PBEsol on r²SCAN+rVV10 geometries predicts that a free-standing Hf0.5Zr0.5O2 slab (parent phase: tetragonal P42/nmc, orientation: (112), cation layers: 8) (indexed on a 3.6 × 3.6 × 5.2 Å cell, Hf and Zr in alternate planes, at +3% biaxial strain, bare) (remark: not checked against measurements; it may have no barrier to the lower form; only metastable) has an E_surf (mean of both faces, relative to the equally strained crystal) of 1.53 J m-2, a total energy referenced to the zero-strain bulk monoclinic phase (space group P21/c) of 618.5 meV per cation and an absolute vacuum-level difference between the two surfaces of 0.00 eV.
DFT-PBEsol gives the magnesium–vacancy pair (MgCo–VCo) in hcp Co (in the lowest form on its migration path) a site-projected magnetic moment at the solute, μ_solute of -0.1 Bohr magnetons and a defect-induced magnetic moment change ΔM of -3.8 Bohr magnetons.
transition-state theory on rev-vdW-DF2//r²SCAN+rVV10 predicts that the etch step (*O)3SiF + HCl(g) → (*O)2SiClF + *OH (HCl breaking the Si-O back bond) on α-cristobalite SiO2(101) with 4.9 single silanols per nm² (1.63 nm² cell) (remark: r2SCAN+rVV10 missed its lab check on barriers) has a log10 of the rate of passing over the activation barrier in s⁻¹ per available site, gas reactant at 1 Torr, 25 °C of -17.5, a log10 of the rate of passing over the activation barrier in s⁻¹ per available site, gas reactant at 1 Torr, 250 °C of -9.1, a log10 of the rate of passing over the activation barrier in s⁻¹ per available site, gas reactant at 1 Torr, 600 °C of -4.5, a log10 k (k in s⁻¹) at 25 °C, starting from the adsorbed state of -14.8, a log10 k (k in s⁻¹) at 250 °C, starting from the adsorbed state of -3.4 and a log10 k (k in s⁻¹) at 600 °C, starting from the adsorbed state of 2.7.
HSE06 ΔSCF on r²SCAN geometries gives an In atom (with a share of the trapped electrons; neighbours O at 2.15, 2.25, 2.29 and 2.31 Å; nearest metal Zn at 2.88 Å; 2.98 Å from the defect) at interstitial H (charge -1; as a hydroxyl; nearest metals Zn at 2.3 Å, Ga at 2.3 Å, Ga at 2.5 Å, Ga at 2.6 Å and Zn at 2.9 Å) in InGaZnO4 with an amorphous structure (remark: not checked against measurements; a learned potential made the glass; it may ionize in a larger cell; metals trap two of the electrons, and in HSE06 such forms are almost never as stable as charge +1; without the cell's charged background, about 0.2 eV higher per unit of positive charge) an In 3d BE shift vs. mean In BE of the defect-free film of -1.05 eV.
transition-state theory on ωB97M-V//r²SCAN+rVV10 gives the reaction O-H* + Hf(NMe2)4 → O-Hf(NMe2)3* + HNMe2 (Hf(NMe2)4 = tetrakis(dimethylamido)hafnium) at a full inhibitor layer of hexanethiol (bound by HexSH + OH* → C6H13S* + H2O; 4.2 per nm²), less one molecule per cell, on non-crystalline HfO2 with 6.7 surface OH groups per square nanometer (1.19 nm² cell, gas at 10 Pa) (remark: not checked against measurements; an unconfirmed saddle; one patch of a glass that a learned potential made; the separated products may be too high; with estimated vibrations) a log10 of the net rate per site in s⁻¹ at 150 °C, ignoring competing reactions of -12.0, a log10 of the net rate per site in s⁻¹ at 250 °C, ignoring competing reactions of -10.8 and a log10 of the net rate per site in s⁻¹ at 350 °C, ignoring competing reactions of -10.0.
DFT-r2SCAN gives wurtzite GaN containing 25 at.% dysprosium relative to total cations (stress-free, one quasi-random Ga36Dy12N48 cell) (remark: the same calculation in HSE06 missed its lab check; 4f levels left out) a calculated E_g (counting any defect levels) of 2.22 eV.
r²SCAN+rVV10 predicts that tricarbonyl(trimethylenemethane)ruthenium adsorbed on clean (0001) surface of ruthenium (1.01 nm² cell) (remark: the adsorbed molecule has a nearly broken bond) has a closest C···Ru contact, C of the molecule to Ru of the surface of 2.00 angstrom, a minimum distance between ruthenium atoms of the molecule and surface ruthenium atoms of 2.66 angstrom, a closest O···Ru contact, O of the molecule to Ru of the surface of 2.19 angstrom, a maximum Ru-C bond elongation upon adsorption of 61 % and a net molecular charge in the adsorbed state (Bader partitioning) of -1.39 e.
vdW-DF2 gives borazine adsorbed on bare Cu(111) (coverage 1.14 per nm², intact) (remark: the same calculation in r2SCAN+rVV10 missed its lab check) an adsorbate binding energy E_b (more negative = stronger binding) of -0.44 eV.
DFT-PBEsol gives the band of the antisymmetric Si-H stretch of SiH3 bonded to Si (2 modes per cell) at the reacting site after the step Si2H6(g) → Si2H5* + H* (at the two atoms of one dimer (bare Si and bare Ge)) on Si(001)-2×1 with adsorbed H on all spectator sites (2.4 nm² cell) (remark: the product may have lower forms) a mean bond distance of the stretching bonds of 1.500 angstrom.
DFT-r2SCAN gives C on Si's site next to interstitial O in 4H-SiC (P63mc) (4H polytype, charge 0, on the Si site with 4 C at 1.88 to 1.89 Å and the C site with 4 Si at 1.88 to 1.90 Å) (remark: such values missed their lab check) a ΔE_B(C 1s) w.r.t. perfect bulk (initial-state approx., 1 atom, 3.0 Å from defect center) of -0.04 eV, a ΔE_B(C 1s) w.r.t. perfect bulk (initial-state approx., 1 atom, 3.4 Å from defect center) of -0.33 eV, a ΔE_B(C 1s) w.r.t. perfect bulk (initial-state approx., 1 atom, 3.5 Å from defect center) of -0.30 eV, a ΔE_B(C 1s) w.r.t. perfect bulk (initial-state approx., 1 atom, 3.6 Å from defect center) of 0.09 eV, a ΔE_B(C 1s) w.r.t. perfect bulk (initial-state approx., 1 atom, 3.7 Å from defect center) of 0.14 eV and a ΔE_B(C 1s) w.r.t. perfect bulk (initial-state approx., 1 atom, 3.9 Å from defect center) of 0.26 eV.
r²SCAN+rVV10 predicts that the reaction acetone → acetone* (bound by its C and its O) on non-crystalline Al2O3 with 7.2 surface OH groups per square nanometer (1.11 nm² cell) (remark: not checked against measurements; one patch of a glass that a learned potential made; the slab has a lower form) has an annealed-surface reaction energy, separated reactants to adsorbed products of -0.86 eV.
r²SCAN+rVV10 gives the reaction N-[C3H7Cl2Si]* + HfCl4 → N-HfCl3* + [C3H7Cl2Si]Cl at a full inhibitor layer of trichloro(propyl)silane (bound by Si(nPr)Cl3 + H* → SiC3H7Cl2* + HCl; 2.6 per nm²) on a-Si3N4 with 4.3 NH2/nm² and 4.3 NH/nm² (1.16 nm² cell) (remark: one patch of a glass that a learned potential made; the slab has a lower form) a Bader partial charge on the reacting N atom in the transition-state structure of -1.79 e, a Bader partial charge on the reacting Si atom in the transition-state structure of 2.87 e, a Bader partial charge on the reacting Hf atom in the transition-state structure of 2.49 e and a Bader partial charge on the reacting Cl atom in the transition-state structure of -0.72 e.
DFT-r2SCAN gives titanium at the Σ5 (310)[001] symmetric tilt grain boundary in fcc rhodium (one solute atom per 0.91 nm²) (remark: only its sign was checked against measurements) a Rice-Wang embrittlement energy per solute atom, signed negative for embrittlers and positive for cohesion enhancers, solute at its lowest-energy site on either fracture surface of -0.16 eV and a W_sep(segregated) − W_sep(clean), solute at the lowest-energy site on either fracture surface of -0.03 J m-2.
ωB97M-V/SMD//B3LYP-D4 gives the transition state in the aqueous cleavage of the Ti-O bond of Ti(OH)3-OSi(OH)3 (a cluster model of a silicate of Ti) by water (3 further explicit waters, in pure water, hydrolysis; at this point: Ti-O breaks) a Wiberg bond index of the Ti–O bond to the leaving group of 0.08, an IAO atomic charge at the Ti centre of 1.54 e and an IAO charge q(O) of the leaving atom of -0.91 e.
one-shot HSE06 on r²SCAN+rVV10 orbitals and geometries gives a freestanding (100)-oriented monoclinic ZrO2 (P21/c) thin film with a thickness of 12 cation layers (bare) (remark: not checked against measurements) an E_surf (mean of both faces) of 1.63 J m-2 and a ΔE vs. bulk monoclinic (P21/c) of 234.1 meV per cation.
HSE06 ΔSCF gives a C atom (bonded to 1 H at 1.09 Å and 3 Si at 1.86 to 1.88 Å; 0.9 Å into the 4H-SiC from the interface at the C face (000-1) of 4H-SiC) in a stack of heterostructure of Al2O3 on 4H-SiC with (0001) substrate orientation (remark: atoms' shifts narrowly missed their lab check; one small model of the interface) a ΔBE(C 1s) vs. the 4H-SiC interior mean of 0.37 eV.
ωB97M-V//ωB97X-D3(BJ) gives gaseous Os(OH)2 (name: dihydroxoosmium) (remark: a ground state's spin is unsure; not a one-electron transition, so may not be a spectrum's first strong band) an Os(5d) character of the hole left by vertical ionisation of 99 % and a root-mean-square orbital radius r_rms of the electron removed by vertical ionization of 1.1 angstrom.
DFT-r2SCAN gives Mo(Ti) Σ3 (112)/[1-10] symmetric tilt grain boundary, bcc Mo host with Ti at the boundary (one solute atom per 0.73 nm²) (remark: this method missed its lab check) an impurity segregation energy from substitutional solution in bulk molybdenum, energetically most favourable site (negative if bound) of 0.13 eV.
ωB97M-V//PBE0-D3(BJ) gives gaseous PEt2 a ground-state 2S+1 of 2.
TASK predicts that a Si dangling bond (backed by three Si, a centre of the Pb family) near the interface of Si(001)/SiO2 interface, model 3 (0.9 Å into the Si from interface 1) (remark: one site in one model; shallow levels aren't counted) has a ground-state charge state in the p-type limit (E_F at the Si VBM) of 0.00 e and a stable charge state at the Si CBM of -1 e.